First-principles data

PBEsol gives trigonal Sr3Nb2TiO9 (P-3m1) (-0.75% [0001] uniaxial strain) a density of electronic states g(E) within roughly 0.4 eV on either side of the Fermi level of 0.216 states/eV per atom, a strain-induced change in total energy of 0.504 meV per atom and a σ_uniaxial (tensile > 0) of -1.544 GPa.